Relaxed structures from a DFT study of NH2 on Te's site in free-standing monolayer 2H-MoTe2

They can include metastable forms and reference structures, such as a clean host or a free molecule. Learned potentials proposed many of the starting structures, and made any amorphous part.

A slab (H2Mo36NTe71, charge +2, net moment 1 μB), relaxed in r2SCAN+rVV10:
110
Lattice="21.2375 0 0 -10.6187 18.3922 0 0 0 20" pbc="T T F"
Te 0 2.022 7.989
Te -1.817 5.119 8.248
Te 1.817 5.118 8.248
Te 3.518 2.063 8.281
Te 7.071 2.052 8.349
Te 14.168 2.053 8.347
Te 17.72 2.063 8.28
Te 5.325 5.113 8.327
Te 15.912 5.113 8.329
Te -3.549 8.178 8.338
Te 0 8.16 8.308
Te 3.55 8.178 8.34
Te -7.086 14.306 8.34
Te 7.088 14.306 8.34
Te 10.619 14.295 8.327
Te -8.857 17.366 8.279
Te -5.31 17.37 8.316
Te -1.771 17.375 8.349
Te 1.772 17.375 8.349
Te 5.31 17.371 8.318
Te 8.858 17.367 8.277
Te 10.619 2.048 8.365
Te 8.852 5.114 8.36
Te 12.386 5.113 8.36
Te 7.088 8.178 8.362
Te 10.619 8.174 8.368
Te 14.151 8.179 8.362
Te -5.317 11.239 8.356
Te -1.772 11.233 8.353
Te 1.774 11.233 8.351
Te 5.317 11.239 8.356
Te 8.85 11.24 8.361
Te 12.389 11.24 8.361
Te -3.54 14.304 8.354
Te 0 14.302 8.352
Te 3.541 14.304 8.354
H 0 4.115 9.919
Mo 0 0.161 9.996
Mo -1.604 2.994 10.002
Mo 1.603 2.994 10.002
Mo 3.51 0.024 10.076
Mo 7.058 0.002 10.135
Mo 14.179 0.006 10.135
Mo 17.73 0.024 10.076
Mo 5.258 3.074 10.117
Mo 15.98 3.072 10.117
Mo 0.001 6.075 10.068
Mo 3.536 6.105 10.114
Mo 17.702 6.108 10.114
Mo -1.759 9.162 10.131
Mo 1.758 9.164 10.131
Mo -3.548 12.255 10.15
Mo 0.003 12.252 10.146
Mo 3.547 12.255 10.15
Mo -5.326 15.34 10.134
Mo -1.768 15.334 10.148
Mo 1.768 15.332 10.148
Mo 5.328 15.338 10.134
Mo 8.873 15.356 10.114
Mo 12.366 15.353 10.115
Mo 8.838 3.075 10.155
Mo 12.401 3.073 10.155
Mo 7.071 6.127 10.153
Mo 10.619 6.128 10.166
Mo 14.165 6.128 10.153
Mo -5.306 9.189 10.153
Mo 5.309 9.19 10.153
Mo 8.853 9.201 10.165
Mo 12.385 9.201 10.165
Mo -7.082 12.274 10.153
Mo 7.082 12.273 10.153
Mo 10.619 12.27 10.151
Mo 0.001 18.387 10.152
N 0 2.009 10.994
Te 7.031 2.05 11.926
Te 10.619 2.044 11.945
Te 3.398 2.059 11.863
Te 14.208 2.05 11.928
Te 17.841 2.058 11.863
Te -1.746 5.017 11.882
Te 1.746 5.016 11.883
Te 5.286 5.094 11.933
Te 15.952 5.094 11.932
Te -3.524 8.142 11.931
Te 0 8.1 11.911
Te 3.525 8.143 11.928
Te -1.768 11.215 11.933
Te 1.77 11.214 11.935
Te -7.106 14.342 11.931
Te -3.553 14.314 11.935
Te 0 14.301 11.944
Te 3.554 14.314 11.935
Te 7.107 14.342 11.931
Te 10.619 14.338 11.931
Te -5.361 17.398 11.913
Te -1.787 17.379 11.943
Te 1.788 17.379 11.942
Te 5.361 17.399 11.911
Te -8.92 17.471 11.858
Te 8.922 17.472 11.859
H -0.001 2.02 12.011
Te 8.839 5.108 11.96
Te 12.399 5.107 11.96
Te 7.075 8.171 11.955
Te 10.619 8.175 11.965
Te 14.164 8.172 11.955
Te -5.313 11.24 11.951
Te 5.313 11.24 11.951
Te 8.85 11.255 11.956
Te 12.389 11.255 11.956

A slab (H2Mo36NTe71, charge +1), relaxed in r2SCAN+rVV10:
110
Lattice="21.2375 0 0 -10.6187 18.3922 0 0 0 20" pbc="T T F"
Te 0.001 2.022 7.991
Te -1.817 5.117 8.25
Te 1.818 5.117 8.248
Te 3.522 2.061 8.285
Te 7.073 2.05 8.349
Te 14.167 2.051 8.349
Te 17.716 2.061 8.285
Te 5.328 5.115 8.33
Te 15.911 5.116 8.331
Te -3.552 8.177 8.343
Te 0 8.162 8.315
Te 3.552 8.176 8.342
Te -7.085 14.303 8.345
Te 7.087 14.303 8.344
Te 10.62 14.294 8.326
Te -8.858 17.364 8.279
Te -5.307 17.369 8.316
Te 5.308 17.369 8.315
Te 8.86 17.364 8.279
Te 10.619 2.05 8.364
Te 8.855 5.112 8.365
Te 12.385 5.113 8.365
Te 7.088 8.177 8.364
Te 10.62 8.175 8.371
Te 14.151 8.177 8.365
Te -5.316 11.238 8.361
Te -1.772 11.233 8.354
Te 1.773 11.233 8.353
Te 5.318 11.238 8.359
Te 8.852 11.237 8.363
Te 12.387 11.237 8.364
Te -3.542 14.301 8.355
Te 0 14.302 8.355
Te 3.543 14.301 8.354
Te -1.769 17.373 8.354
Te 1.771 17.373 8.354
H 0 4.118 9.917
Mo 0.001 0.162 9.996
Mo -1.604 2.993 10.001
Mo 1.604 2.994 10.001
Mo 3.51 0.016 10.075
Mo 7.057 0.004 10.135
Mo 14.182 0.003 10.134
Mo 17.729 0.016 10.075
Mo 5.263 3.077 10.116
Mo 15.976 3.077 10.117
Mo 0.001 6.072 10.068
Mo 3.533 6.103 10.114
Mo 17.705 6.104 10.115
Mo -1.764 9.164 10.132
Mo 1.765 9.164 10.131
Mo 0.001 12.251 10.147
Mo 3.545 12.254 10.149
Mo -5.324 15.342 10.134
Mo -1.772 15.326 10.148
Mo 1.774 15.326 10.148
Mo 5.325 15.343 10.133
Mo 8.876 15.353 10.114
Mo 12.363 15.354 10.114
Mo 10.619 0.004 10.152
Mo 8.838 3.069 10.155
Mo 12.401 3.069 10.155
Mo 7.074 6.128 10.153
Mo 10.619 6.133 10.167
Mo 14.165 6.128 10.154
Mo 5.31 9.189 10.153
Mo 8.852 9.198 10.166
Mo 12.388 9.198 10.166
Mo 15.929 9.189 10.155
Mo -7.085 12.269 10.154
Mo -3.544 12.254 10.151
Mo 7.086 12.269 10.153
Mo 10.619 12.274 10.152
N 0.001 2.01 10.993
Te 7.031 2.048 11.925
Te 10.619 2.045 11.947
Te 14.208 2.047 11.925
Te 3.402 2.056 11.856
Te 17.837 2.055 11.856
Te -1.745 5.014 11.882
Te 1.747 5.014 11.882
Te 5.288 5.095 11.93
Te 15.951 5.095 11.931
Te -3.527 8.141 11.929
Te 0.001 8.102 11.906
Te 3.528 8.141 11.927
Te -5.312 11.241 11.949
Te -1.767 11.215 11.934
Te 1.769 11.215 11.934
Te 5.314 11.241 11.948
Te -7.105 14.341 11.926
Te -3.554 14.312 11.935
Te 0.001 14.301 11.941
Te 3.556 14.312 11.934
Te 7.106 14.341 11.925
Te 10.619 14.338 11.931
Te -5.358 17.398 11.912
Te -1.785 17.377 11.937
Te 1.787 17.377 11.936
Te 5.36 17.398 11.911
Te -8.921 17.47 11.856
Te 8.922 17.47 11.855
H 0.001 2.031 12.009
Te 8.841 5.106 11.956
Te 12.397 5.105 11.956
Te 7.075 8.171 11.955
Te 10.619 8.176 11.965
Te 14.164 8.171 11.956
Te 8.852 11.253 11.954
Te 12.386 11.253 11.955

A slab (H2Mo36NTe71, net moment 1 μB), relaxed in r2SCAN+rVV10:
110
Lattice="21.2375 0 0 -10.6187 18.3922 0 0 0 20" pbc="T T F"
Te 0 1.923 7.974
Te 0 8.297 8.241
Te 3.509 2.042 8.274
Te 17.73 2.043 8.275
Te -1.731 5.106 8.327
Te 1.732 5.106 8.327
Te 5.288 5.107 8.331
Te 15.951 5.107 8.332
Te -7.074 14.28 8.34
Te -3.539 14.318 8.35
Te 0.001 14.332 8.349
Te 3.541 14.318 8.35
Te 7.076 14.28 8.34
Te 10.62 14.262 8.32
Te -8.837 17.313 8.264
Te 8.839 17.313 8.265
Te -5.305 17.365 8.311
Te 5.307 17.366 8.312
Te 7.056 2.055 8.357
Te 10.62 2.057 8.364
Te 14.183 2.055 8.358
Te 8.843 5.107 8.366
Te 12.396 5.107 8.367
Te -3.518 8.181 8.354
Te 3.518 8.18 8.353
Te 7.066 8.161 8.373
Te 10.62 8.157 8.369
Te 14.173 8.16 8.373
Te -5.305 11.232 8.355
Te 5.307 11.233 8.355
Te 8.846 11.213 8.361
Te 12.393 11.212 8.362
Te -1.775 11.277 8.359
Te 1.777 11.277 8.36
Te -1.77 17.388 8.353
Te 1.772 17.388 8.354
H 0.001 3.85 9.911
Mo 0.002 0.062 9.979
Mo -1.567 2.874 10.005
Mo 1.569 2.874 10.005
Mo 7.052 0.002 10.134
Mo 14.188 0.002 10.135
Mo 5.231 3.066 10.119
Mo 16.008 3.066 10.12
Mo -3.523 6.112 10.12
Mo 3.525 6.112 10.119
Mo 0 6.371 10.09
Mo -1.734 9.217 10.137
Mo 1.736 9.216 10.137
Mo 7.079 12.249 10.149
Mo 10.619 12.247 10.145
Mo 14.16 12.249 10.149
Mo -3.555 12.281 10.15
Mo 0.001 12.299 10.149
Mo 3.557 12.281 10.15
Mo -5.323 15.341 10.129
Mo -1.771 15.345 10.147
Mo 1.773 15.344 10.147
Mo 5.325 15.341 10.129
Mo 8.869 15.315 10.106
Mo 12.371 15.315 10.106
Mo -7.108 18.389 10.07
Mo 7.11 18.39 10.071
Mo 10.619 0.015 10.152
Mo 8.834 3.068 10.156
Mo 12.405 3.067 10.157
Mo 7.053 6.105 10.154
Mo 10.619 6.12 10.166
Mo 14.186 6.106 10.155
Mo -5.288 9.194 10.154
Mo 5.288 9.194 10.154
Mo 8.848 9.177 10.162
Mo 12.391 9.176 10.163
N 0.001 1.871 11.011
Te -1.674 5.004 11.822
Te 1.675 5.004 11.821
Te -8.911 17.421 11.847
Te 8.914 17.422 11.847
Te 3.383 2.03 11.872
Te 7.016 2.05 11.919
Te 14.223 2.05 11.92
Te 17.857 2.03 11.872
Te 10.619 2.052 11.948
Te 5.252 5.087 11.935
Te 15.987 5.087 11.936
Te -3.498 8.149 11.924
Te 3.499 8.148 11.923
Te 7.056 8.157 11.945
Te 14.183 8.157 11.946
Te 5.307 11.238 11.95
Te 8.849 11.231 11.946
Te 12.39 11.231 11.946
Te -1.773 11.264 11.933
Te 1.775 11.264 11.933
Te -7.098 14.319 11.919
Te -3.555 14.331 11.935
Te 0.001 14.334 11.947
Te 3.557 14.331 11.936
Te 7.1 14.319 11.919
Te 10.62 14.307 11.922
Te -5.362 17.392 11.91
Te -1.787 17.391 11.936
Te 1.789 17.391 11.936
Te 5.364 17.392 11.91
H 0.001 1.89 12.026
Te 8.831 5.101 11.955
Te 12.408 5.101 11.955
Te 0.001 8.244 12.001
Te 10.619 8.161 11.962
Te -5.305 11.238 11.95

A slab (H2Mo36NTe71, net moment 1 μB), relaxed in r2SCAN+rVV10:
110
Lattice="21.2375 0 0 -10.6187 18.3922 0 0 0 20" pbc="T T F"
Te 17.609 2.015 7.935
Te -1.791 5.199 7.935
Te 14.12 2.035 8.044
Te -0.048 2.07 7.993
Te 15.912 5.117 8.048
Te -3.552 8.21 8.044
Te 3.535 2.041 8.08
Te 7.075 2.041 8.084
Te 10.606 2.04 8.079
Te 1.778 5.041 8.086
Te 5.304 5.105 8.096
Te 8.837 5.11 8.091
Te 12.369 5.112 8.067
Te 3.541 8.15 8.103
Te 0.013 8.169 8.077
Te 7.074 8.173 8.103
Te 10.607 8.18 8.093
Te 14.145 8.188 8.067
Te -1.762 11.244 8.075
Te 1.781 11.232 8.093
Te 5.316 11.235 8.112
Te 8.847 11.243 8.103
Te 12.381 11.248 8.091
Te -5.313 11.251 8.079
Te -7.08 14.308 8.084
Te -3.534 14.303 8.081
Te 0.009 14.299 8.088
Te 3.551 14.297 8.093
Te 7.1 14.315 8.103
Te 10.619 14.31 8.096
Te -8.849 17.374 8.081
Te -5.299 17.363 8.074
Te -1.766 17.365 8.081
Te 1.769 17.36 8.075
Te 5.319 17.36 8.077
Te 8.911 17.396 8.086
Mo 19.337 3.14 9.639
Mo 17.731 0.031 9.834
Mo 15.917 3.039 9.811
Mo -0.011 6.085 9.834
Mo 14.144 6.138 9.849
Mo -3.523 6.152 9.811
Mo 14.157 0.008 9.857
Mo 0.061 0.095 9.87
Mo 1.717 2.963 9.87
Mo 5.308 3.059 9.883
Mo 8.843 3.063 9.88
Mo 12.384 3.067 9.862
Mo 3.521 6.092 9.892
Mo 7.072 6.126 9.894
Mo 10.613 6.129 9.879
Mo -1.778 9.192 9.857
Mo 1.773 9.184 9.884
Mo 5.305 9.182 9.9
Mo 8.844 9.198 9.896
Mo 12.386 9.2 9.879
Mo 15.924 9.198 9.862
Mo -7.081 12.267 9.88
Mo -3.534 12.259 9.873
Mo 0.005 12.252 9.88
Mo 3.541 12.26 9.894
Mo 7.089 12.271 9.901
Mo 10.618 12.268 9.894
Mo -8.846 15.33 9.883
Mo -5.305 15.326 9.876
Mo -1.766 15.324 9.877
Mo 1.779 15.326 9.88
Mo 5.321 15.328 9.884
Mo 8.872 15.361 9.892
Mo -7.068 18.385 9.864
Mo -3.538 18.387 9.876
Mo 0.004 18.387 9.873
N 0.357 1.837 11.166
H -0.501 2.332 11.414
Te 14.173 2.053 11.645
Te 17.749 2.076 11.589
Te -1.773 5.047 11.589
Te 1.714 5.017 11.65
Te 15.944 5.099 11.598
Te -0.013 8.131 11.64
Te -3.541 8.155 11.645
Te 5.339 17.402 11.641
Te 8.9 17.463 11.65
Te 3.537 2.025 11.666
Te 7.081 2.036 11.675
Te 10.625 2.042 11.665
Te 5.299 5.095 11.686
Te 8.85 5.103 11.679
Te 12.397 5.108 11.66
Te 3.524 8.144 11.685
Te 7.077 8.168 11.693
Te 10.623 8.171 11.678
Te 14.163 8.166 11.66
Te -5.306 11.234 11.665
Te -1.769 11.223 11.665
Te 1.767 11.227 11.682
Te 5.311 11.238 11.688
Te 8.853 11.243 11.693
Te 12.393 11.24 11.679
Te -7.072 14.306 11.675
Te -3.535 14.3 11.67
Te 0.006 14.301 11.671
Te 3.549 14.312 11.682
Te 7.096 14.333 11.685
Te 10.625 14.319 11.686
Te -8.835 17.38 11.666
Te -5.306 17.368 11.671
Te -1.763 17.367 11.67
Te 1.784 17.376 11.665
H 0.771 1.598 12.065

A slab (H2Mo36NTe71, net moment 1 μB), relaxed in r2SCAN+rVV10:
110
Lattice="21.2375 0 0 -10.6187 18.3922 0 0 0 20" pbc="T T F"
Te 0 2.076 8.038
Te -1.786 5.157 8.209
Te 1.782 5.156 8.206
Te -0.004 8.224 8.242
Te 3.519 2.05 8.274
Te 7.061 2.051 8.324
Te 10.619 2.056 8.322
Te 14.177 2.055 8.322
Te 17.719 2.054 8.273
Te 5.311 5.11 8.282
Te 8.851 5.107 8.31
Te 12.391 5.109 8.314
Te 15.927 5.114 8.29
Te -3.547 8.198 8.28
Te 3.544 8.197 8.267
Te 7.082 8.175 8.294
Te 10.623 8.171 8.307
Te 14.16 8.176 8.306
Te 8.849 11.238 8.314
Te 12.396 11.238 8.323
Te -5.31 11.251 8.308
Te -1.776 11.275 8.29
Te 1.77 11.275 8.281
Te 5.31 11.251 8.289
Te -7.069 14.304 8.306
Te -3.552 14.333 8.33
Te -0.003 14.338 8.304
Te 3.549 14.335 8.315
Te 7.073 14.306 8.29
Te 10.624 14.286 8.305
Te -5.337 17.387 8.32
Te -1.779 17.394 8.32
Te 1.776 17.396 8.315
Te 5.337 17.39 8.307
Te -8.923 17.39 8.427
Te 8.925 17.392 8.419
Mo -1.651 3.105 9.967
Mo 1.652 3.103 9.965
Mo 3.526 6.141 10.049
Mo -0.001 6.158 10.004
Mo 3.535 0.041 10.117
Mo 7.06 0.007 10.116
Mo 10.619 0.016 10.114
Mo 14.179 0.007 10.108
Mo 17.702 0.039 10.109
Mo 5.258 3.084 10.089
Mo 8.838 3.074 10.112
Mo 12.4 3.073 10.113
Mo 15.98 3.084 10.091
Mo -3.524 6.14 10.059
Mo 7.068 6.132 10.089
Mo 10.619 6.133 10.106
Mo 14.17 6.133 10.099
Mo -5.304 9.201 10.095
Mo -1.766 9.214 10.065
Mo 1.766 9.214 10.056
Mo 5.304 9.202 10.078
Mo 8.847 9.188 10.097
Mo 12.392 9.188 10.106
Mo -7.065 12.268 10.114
Mo -3.541 12.271 10.102
Mo 0 12.284 10.086
Mo 3.543 12.271 10.086
Mo 7.065 12.268 10.097
Mo 10.62 12.256 10.111
Mo 8.843 15.233 10.117
Mo 12.395 15.233 10.128
Mo -5.336 15.346 10.122
Mo 1.768 15.35 10.103
Mo 5.336 15.347 10.106
Mo -1.768 15.35 10.111
Mo -0.002 0.343 10.207
N 0.001 2.32 10.954
Te 17.845 2.106 11.849
Te -1.718 5.095 11.819
Te 1.722 5.097 11.813
Te 0.004 8.17 11.838
H -0.007 0.469 11.875
Te 3.394 2.111 11.851
Te 7.033 2.066 11.892
Te 10.619 2.059 11.906
Te 14.204 2.062 11.89
Te 5.274 5.127 11.872
Te 8.835 5.119 11.897
Te 12.399 5.117 11.9
Te 15.964 5.122 11.879
Te -3.517 8.171 11.867
Te 3.521 8.173 11.855
Te 7.063 8.175 11.882
Te 10.616 8.174 11.9
Te 14.171 8.173 11.895
Te -5.296 11.234 11.901
Te -1.761 11.244 11.879
Te 1.768 11.243 11.869
Te 5.298 11.234 11.884
Te 8.837 11.23 11.89
Te 12.395 11.23 11.899
Te -7.063 14.289 11.94
Te -3.541 14.319 11.897
Te 0.003 14.317 11.895
Te 3.546 14.317 11.882
Te 7.06 14.287 11.924
Te 10.615 14.272 11.938
Te -8.855 17.356 11.858
Te -5.33 17.399 11.919
Te -1.776 17.391 11.908
Te 1.78 17.389 11.902
Te 5.331 17.394 11.908
Te 8.851 17.351 11.851
H 0 2.419 11.962

A slab (H2Mo36NTe71, net moment 1 μB), relaxed in r2SCAN+rVV10:
110
Lattice="21.2375 0 0 -10.6187 18.3922 0 0 0 20" pbc="T T F"
Te 0.069 1.989 7.958
Te 1.821 5.11 8.245
Te 3.558 2.044 8.271
Te 7.077 2.042 8.346
Te 14.13 2.052 8.33
Te 17.712 2.114 8.338
Te -1.853 5.105 8.287
Te 5.326 5.111 8.33
Te 15.879 5.13 8.327
Te -0.011 8.149 8.314
Te -3.565 8.192 8.327
Te 3.545 8.175 8.342
Te -7.078 14.299 8.342
Te 0.001 14.3 8.35
Te 10.621 14.302 8.327
Te -8.833 17.344 8.274
Te -5.292 17.358 8.311
Te 5.31 17.39 8.314
Te 8.865 17.381 8.276
Te 10.602 2.044 8.358
Te 8.846 5.112 8.365
Te 12.366 5.109 8.373
Te 7.081 8.18 8.365
Te 10.612 8.18 8.37
Te 14.144 8.185 8.374
Te -5.319 11.245 8.356
Te -1.774 11.228 8.357
Te 1.769 11.23 8.352
Te 5.314 11.244 8.357
Te 8.847 11.246 8.364
Te 12.383 11.244 8.365
Te -3.537 14.297 8.352
Te 3.543 14.307 8.352
Te 7.086 14.32 8.351
Te -1.767 17.365 8.351
Te 1.77 17.375 8.362
H 0.078 4.096 9.916
Mo 0.041 0.145 9.989
Mo -1.462 2.93 9.988
Mo 1.656 2.959 9.992
Mo 3.532 0.006 10.069
Mo 14.179 0.02 10.135
Mo 17.732 0.012 10.073
Mo 5.274 3.068 10.115
Mo 15.861 3.109 10.126
Mo 0.002 6.069 10.064
Mo 3.535 6.099 10.111
Mo 17.625 6.163 10.12
Mo -1.775 9.158 10.13
Mo 1.755 9.162 10.128
Mo -3.548 12.257 10.149
Mo 0 12.254 10.144
Mo 3.543 12.258 10.147
Mo -8.86 15.343 10.114
Mo -5.317 15.337 10.132
Mo -1.769 15.322 10.145
Mo 1.769 15.321 10.145
Mo 5.316 15.358 10.131
Mo 8.884 15.369 10.112
Mo -3.556 18.386 10.132
Mo 10.607 0.004 10.15
Mo 8.83 3.064 10.154
Mo 12.37 3.05 10.156
Mo 7.066 6.128 10.151
Mo 10.602 6.138 10.166
Mo 14.14 6.133 10.158
Mo -5.303 9.21 10.154
Mo 5.302 9.195 10.151
Mo 8.845 9.204 10.164
Mo 12.374 9.208 10.165
Mo -7.083 12.273 10.153
Mo 7.081 12.276 10.151
Mo 10.615 12.284 10.151
N 0.092 1.97 11.025
Te 17.834 2.106 11.798
Te -1.778 4.999 11.834
Te 3.43 2.04 11.859
Te 7.034 2.039 11.925
Te 1.749 5 11.872
Te 5.285 5.092 11.927
Te 15.917 5.114 11.946
Te -0.009 8.087 11.9
Te 3.52 8.139 11.921
Te -3.539 8.162 11.946
Te 7.067 8.174 11.949
Te 14.155 8.182 11.948
Te -1.768 11.212 11.926
Te 1.766 11.212 11.928
Te 5.309 11.246 11.945
Te 8.846 11.261 11.95
Te -7.096 14.337 11.928
Te -3.55 14.309 11.933
Te 0.001 14.298 11.941
Te 3.555 14.317 11.931
Te 10.62 14.346 11.929
Te 7.105 14.357 11.916
Te -5.347 17.389 11.911
Te -1.785 17.369 11.936
Te 1.785 17.377 11.926
Te 5.363 17.417 11.91
Te -8.898 17.457 11.853
Te 8.933 17.49 11.85
H 0.108 1.967 12.042
Te 10.6 2.038 11.952
Te 14.164 2.045 11.95
Te 8.831 5.105 11.953
Te 12.375 5.102 11.95
Te 10.61 8.181 11.963
Te -5.314 11.249 11.951
Te 12.382 11.26 11.951

A slab (H2Mo36NTe71, net moment 1 μB), relaxed in HSE06:
110
Lattice="21.0747 0 0 -10.5374 18.2512 0 0 0 20" pbc="T T F"
Te 0.082 1.973 7.971
Te 3.541 2.023 8.268
Te 7.026 2.023 8.344
Te 14.006 2.022 8.314
Te 17.575 2.094 8.348
Te -1.82 5.065 8.295
Te 1.812 5.068 8.251
Te 5.291 5.07 8.325
Te 15.771 5.085 8.342
Te -3.528 8.138 8.316
Te -0.003 8.093 8.311
Te 3.523 8.112 8.34
Te -7.019 14.187 8.339
Te -3.506 14.185 8.349
Te 0.004 14.188 8.346
Te 3.519 14.195 8.349
Te 10.544 14.191 8.322
Te -8.758 17.21 8.277
Te -5.246 17.22 8.309
Te -1.752 17.228 8.347
Te 5.269 17.254 8.315
Te 8.8 17.25 8.278
Te 10.518 2.023 8.354
Te 8.782 5.07 8.359
Te 12.276 5.063 8.369
Te 7.033 8.116 8.361
Te 10.538 8.113 8.367
Te 14.044 8.118 8.37
Te -1.754 11.143 8.355
Te 1.762 11.145 8.35
Te -5.274 11.157 8.354
Te 5.279 11.157 8.353
Te 8.785 11.157 8.359
Te 12.293 11.155 8.36
Te 7.035 14.211 8.35
Te 1.756 17.235 8.361
H 0.097 4.067 9.914
Mo 0.049 0.139 9.988
Mo -1.438 2.902 9.992
Mo 1.666 2.933 9.991
Mo 3.516 0.003 10.064
Mo 10.524 -0.001 10.141
Mo 14.067 0.015 10.127
Mo 17.594 0.002 10.071
Mo 5.238 3.043 10.105
Mo 8.763 3.04 10.143
Mo 12.272 3.018 10.146
Mo 15.707 3.047 10.121
Mo 0.015 6.037 10.061
Mo 3.519 6.052 10.102
Mo 7.019 6.078 10.139
Mo 14.029 6.086 10.147
Mo 17.519 6.143 10.113
Mo -5.254 9.137 10.144
Mo -1.753 9.09 10.122
Mo 1.747 9.094 10.119
Mo 5.268 9.125 10.139
Mo -7.026 12.177 10.142
Mo -3.516 12.161 10.139
Mo 0.006 12.161 10.135
Mo 3.523 12.163 10.137
Mo 7.032 12.179 10.14
Mo 10.539 12.187 10.139
Mo -8.788 15.221 10.105
Mo -5.272 15.216 10.122
Mo -1.752 15.202 10.136
Mo 1.758 15.196 10.136
Mo 5.274 15.238 10.123
Mo 8.824 15.25 10.103
Mo -3.524 18.24 10.123
Mo 10.524 6.084 10.154
Mo 8.783 9.132 10.151
Mo 12.288 9.136 10.153
N 0.109 1.953 11.016
Te 17.684 2.087 11.784
Te -1.751 4.968 11.822
Te -8.82 17.315 11.839
Te 8.867 17.35 11.837
Te 3.422 2.019 11.85
Te 6.984 2.021 11.907
Te 10.515 2.019 11.935
Te 1.748 4.965 11.856
Te 5.253 5.052 11.911
Te 8.768 5.064 11.936
Te 12.284 5.057 11.932
Te 15.803 5.072 11.915
Te 0 8.035 11.89
Te -3.504 8.112 11.939
Te 3.501 8.077 11.903
Te 7.02 8.11 11.929
Te 10.536 8.115 11.941
Te 14.054 8.116 11.93
Te -1.749 11.128 11.91
Te 1.759 11.128 11.911
Te -5.27 11.161 11.932
Te 5.276 11.159 11.927
Te 8.785 11.171 11.931
Te 12.291 11.171 11.933
Te -7.038 14.223 11.911
Te -3.518 14.197 11.917
Te 0.003 14.186 11.926
Te 3.53 14.203 11.916
Te 7.055 14.245 11.897
Te 10.543 14.232 11.913
Te -5.298 17.249 11.897
Te -1.769 17.232 11.921
Te 1.769 17.237 11.91
Te 5.318 17.278 11.897
H 0.119 1.953 12.029
Te 14.035 2.015 11.951

A slab (H2Mo36NTe71, charge -1), relaxed in r2SCAN+rVV10:
110
Lattice="21.2375 0 0 -10.6187 18.3922 0 0 0 20" pbc="T T F"
Te 0 2.096 8.05
Te -1.787 5.182 8.196
Te 1.787 5.182 8.196
Te 0 8.241 8.241
Te 3.507 2.043 8.284
Te 7.052 2.045 8.34
Te 14.186 2.045 8.341
Te 17.73 2.043 8.284
Te 10.619 2.05 8.337
Te 5.305 5.106 8.295
Te 8.847 5.098 8.326
Te 12.391 5.098 8.326
Te 15.932 5.106 8.295
Te -3.544 8.207 8.272
Te 3.544 8.207 8.273
Te 7.076 8.167 8.307
Te 10.619 8.161 8.314
Te 14.162 8.167 8.307
Te -5.3 11.247 8.297
Te 5.3 11.247 8.298
Te 8.833 11.227 8.328
Te 12.404 11.226 8.327
Te -1.77 11.284 8.288
Te 1.771 11.284 8.289
Te 10.619 14.247 8.288
Te -7.067 14.295 8.289
Te -3.554 14.337 8.336
Te 0 14.343 8.313
Te 3.555 14.337 8.337
Te 7.067 14.295 8.29
Te -5.358 17.388 8.326
Te -1.782 17.395 8.334
Te 1.783 17.395 8.334
Te 5.358 17.388 8.327
Te -8.969 17.378 8.477
Te 8.969 17.378 8.478
Mo -1.659 3.15 9.96
Mo 1.659 3.15 9.96
Mo 0 6.175 9.998
Mo 3.526 0.034 10.13
Mo 10.619 0.013 10.129
Mo 17.712 0.034 10.131
Mo 5.245 3.08 10.1
Mo 8.836 3.064 10.126
Mo 12.402 3.065 10.127
Mo 15.992 3.08 10.1
Mo 7.062 6.125 10.102
Mo 10.619 6.126 10.117
Mo 14.176 6.125 10.102
Mo -3.521 6.156 10.054
Mo 3.521 6.156 10.054
Mo -5.297 9.202 10.088
Mo -1.766 9.224 10.061
Mo 1.766 9.224 10.061
Mo 5.297 9.202 10.089
Mo 8.844 9.172 10.106
Mo 12.394 9.172 10.105
Mo 10.619 12.24 10.107
Mo -7.04 12.265 10.105
Mo -3.539 12.265 10.099
Mo 0 12.289 10.092
Mo 3.539 12.265 10.099
Mo 7.04 12.266 10.106
Mo 8.85 15.15 10.123
Mo 12.388 15.15 10.122
Mo -5.35 15.346 10.121
Mo -1.766 15.349 10.118
Mo 1.766 15.349 10.118
Mo 5.35 15.346 10.122
Mo -3.571 18.388 10.126
Mo 3.572 18.388 10.126
Mo 0.001 0.418 10.27
N 0 2.4 10.946
Te -1.719 5.124 11.818
Te 1.719 5.123 11.818
Te 0 8.181 11.836
Te -8.902 17.309 11.835
Te 8.903 17.309 11.836
H 0.002 0.605 11.923
Te 3.369 2.108 11.853
Te 7.021 2.058 11.899
Te 10.619 2.054 11.92
Te 14.217 2.058 11.9
Te 17.869 2.108 11.853
Te 5.263 5.124 11.879
Te 8.833 5.113 11.906
Te 12.405 5.113 11.906
Te 15.975 5.124 11.879
Te -3.515 8.181 11.864
Te 3.515 8.18 11.864
Te 7.059 8.17 11.892
Te 10.619 8.17 11.905
Te 14.178 8.17 11.891
Te -5.29 11.23 11.898
Te -1.763 11.247 11.879
Te 1.763 11.247 11.88
Te 5.291 11.23 11.899
Te 8.832 11.223 11.886
Te 12.406 11.223 11.886
Te 10.619 14.232 11.944
Te -7.063 14.273 11.943
Te -3.551 14.317 11.89
Te 0 14.317 11.906
Te 3.551 14.317 11.891
Te 7.064 14.273 11.945
Te -5.352 17.39 11.927
Te -1.784 17.386 11.916
Te 1.784 17.386 11.916
Te 5.352 17.39 11.928
H 0 2.518 11.95
